DFT results

compound	space group	case	functional	remark	result
InSbSe2(10-17)	R-3m, no. 166	-	r²SCAN+rVV10	-	surface formation energy 0.3 J m⁻²
TiGeSi	C2/c, no. 15	-	DFT-r2SCAN	-	compression modulus 135 GPa
CdSnSbP(010)	Cc, no. 9	-	r²SCAN+rVV10	-	surface formation energy 0.7 J m⁻²
Ba3WN3	P63/m	-	DFT-r2SCAN	-	average volume per atom 25 Å3/atom
titanium nickel aluminum carbide Ti3NiAl2C	Fd-3m, no. 227	-	DFT-r2SCAN	-	compression modulus 169 GPa
α-diplatinum silicide	-	-	the RPA on the bulk modulus (on r²SCAN's orbitals)	-	RPA bulk modulus 231.2 GPa
Th2Zn17-type Sm2Fe15Al2(11-23)	-	-	DFT-r2SCAN	-	surface formation energy 1.9 J m⁻²
strontium vanadium oxide SrV4O8	P21/c, no. 14	-	r²SCAN+U	-	largest site-resolved magnetic moment 1.45 μB; magnetization 0.48 T; energetic preference for ferromagnetism over the lowest-lying alternative ordering 10 meV per magnetic atom
gallium bismuth arsenide Ga8BiAs7	F-43m, no. 216	-	r²SCAN+rVV10	-	average volume per atom 24 Å3/atom
yttrium iron silicide Y3Fe2Si3	Cmcm, no. 63	(010) surface	DFT-r2SCAN	-	work function Φ 2.8 eV
CaBi6V4O20	P-1	(-211) surface	DFT-r2SCAN	perhaps lowered by a distortion	surface formation energy 0.5 J m⁻²
defect chalcopyrite manganese selenogallate	-	-	r²SCAN+DMFT at 600 K	-	smaller of the magnetic-ion shares of the valence and conduction band edge states in DMFT, taken as 0 when no gap exists or a wide band sets it 0.00 %
lithium molybdenum sulfide LiMoS2	P-1, no. 2	-	r²SCAN+rVV10	-	formation energy from the elements -1.2 eV per atom
Ti2PdCu2 intermetallic	Immm, no. 71	-	DFT-r2SCAN	-	theoretical E_gap 0.0 eV
NaAsTe2	C2/c, no. 15	-	DD-r²SCANH with spin-orbit coupling	-	bandgap difference (lowest direct − fundamental, DD-r2SCANH) 0.13 eV
chalcopyrite-type zinc tin diphosphide	-	-	an optimally tuned hybrid (PBE-based)	-	optimally tuned short-range exact-exchange fraction 21.5 %; ⟨r²⟩ − ⟨r⟩² of the Wannier function used for tuning 3.05 Å²
BI3 (triiodoborane)	P63/m, no. 176	(11-23) surface	r²SCAN+rVV10	-	surface formation energy 0.1 J m⁻²
CuGeSiP3	Cm, no. 8	-	DFT-HSE06	-	K_HSE06 97 GPa; shear modulus (HSE06) 61 GPa; HSE06 Young's modulus 150 GPa
iron germanide Fe13Ge2	P-1, no. 2	(012) surface	DFT-PBEsol	-	surface formation energy 2.5 J m⁻²
strontium silver fluoride SrAg3F6	Cmmm, no. 65	-	HSEsol	the magnetic order is undecided	largest site-resolved magnetic moment 0.57 μB; magnetization 0.00 T; energetic preference for ferromagnetism over the lowest-lying alternative ordering 0.0 meV per magnetic atom
InSbS2(01-12)	R-3m, no. 166	-	r²SCAN+rVV10	-	surface formation energy 0.2 J m⁻²
ε-copper(I) antimonide(010)	-	-	DFT-r2SCAN	-	surface formation energy 0.4 J m⁻²
barium magnesium selenide BaMg2Se3	Immm, no. 71	-	DFT-HSE06	-	theoretical E_gap 2.4 eV
In2TeS4	I4/m, no. 87	-	DFT-HSE06	-	theoretical E_gap 2.4 eV
LaRhIn intermetallic	P-62m, no. 189	-	DFT-r2SCAN	-	crystallographic density Dx 8.49 g/cc; E_hull (compound itself excluded from the hull) 14 meV per atom; crystal binding energy relative to isolated atoms 4.73 eV per atom; N(EF) 0.77 per eV per atom
Sm2Ir2Al intermetallic	Immm, no. 71	-	DFT-r2SCAN	4f moments left out	total magnetic moment per atom 0.0 μB per atom
ScSbS4	P-1, no. 2	-	r²SCAN+rVV10	-	rigidity modulus 15 GPa; Young's modulus 37 GPa
FePd4Pt5	Cmmm	-	DFT-r2SCAN	-	largest site-resolved magnetic moment 3.55 μB; magnetization 0.47 T; spin polarization ratio at the Fermi energy (absolute value) 16 %; energetic preference for ferromagnetism over the lowest-lying alternative ordering 27 meV per magnetic atom
RbOF	I4mm, no. 107	-	DFT-r2SCAN	-	theoretical min. direct gap 3.44 eV
strontium copper oxide Sr2Cu3O5	Cmmm, no. 65	-	r²SCAN+DMFT at 600 K	-	smaller of the magnetic-ion shares of the valence and conduction band edge states in DMFT, taken as 0 when no gap exists or a wide band sets it 0.00 %
BaV3O8	P21/m	-	r²SCAN+U+rVV10	-	rigidity modulus 33 GPa; Young's modulus 87 GPa
sodium lanthanum niobium oxide NaLaNb2O7	I-4m2, no. 119	-	derived from the RPA on formation and cohesion (on r²SCAN's orbitals)	-	formation energy per oxygen atom in the random phase approximation -4.67 eV